Computed values

## Nb2Rh3Pt3 (space group Pmmm)
r²SCAN results
permittivity at 633 nm (ε1): 8.7
permittivity at 633 nm (ε2): 42

## Na6TlSb4 (space group C2/c)
r²SCAN+rVV10 results
permittivity at 633 nm (ε1): 4.2
permittivity at 633 nm (ε2): 13

## Sc₁₂NbC₇ (space group R3̄, no. 148)
r²SCAN results
permittivity at 633 nm (ε1): 2.5
permittivity at 633 nm (ε2): 12

## Mn₂RuSi (space group F4̄3m, no. 216)
r²SCAN results
permittivity at 633 nm (ε1): 7.3
permittivity at 633 nm (ε2): 22

## Au6In2Sb (space group P-3m1)
r²SCAN results
permittivity at 633 nm (ε1): -16
permittivity at 633 nm (ε2): 17

## La₄YSb₅ (space group I4/m, no. 87)
r²SCAN+rVV10 results
permittivity at 633 nm (ε1): 9.3
permittivity at 633 nm (ε2): 9.5

## Y₃MgAu₃In₂ (space group Amm2, no. 38)
r²SCAN results
permittivity at 633 nm (ε1): -4.7
permittivity at 633 nm (ε2): 22

## BaMg3Zn2 (space group C2/m)
r²SCAN results
permittivity at 633 nm (ε1): -11
permittivity at 633 nm (ε2): 17